DFT results

Sn₃AuNi₃ (space group Cm, No. 8)
functional: PBEsol
average Au-site bond length (9 nearest neighbors): 2.778 Å